First-principles data

ωB97M-V//r2SCAN+rVV10 gives the reaction BuSH → SBu* + H* (by S-H scission; BuSH = butanethiol) on surface-hydroxylated (-111)-oriented monoclinic HfO2 carrying 2.3 terminally bound and 2.3 bridged OH per nm² (supercell area of 1.31 nm²) (remark: not checked against measurements) a reaction energy (from the separated reactants to the adsorbed products) of -1.19 eV.